Calculated properties

| compound | case | theory | remark | dTS(B-F), breaking bond [Å] | magnitude of the imaginary frequency at the transition state in the rigid-slab approximation [cm⁻¹] | net charge on the adsorbate at the saddle point (Bader partitioning) [e] | change in forward activation energy on including zero-point energy [eV] |
|---|---|---|---|---|---|---|---|
| surface reaction *BF → *B + *F on the Mo(321) surface already carrying 23.4 boron atoms per nm² | supercell area of 1.11 nm² | rev-vdW-DF2 | the layer has a lower arrangement that the search missed | 1.91 | 57 | -0.97 | -0.03 |
| dissociation of adsorbed BF3 into adsorbed BF2 and F on Rh(111) | - | rev-vdW-DF2 | - | 2.12 | 204 | -0.49 | -0.07 |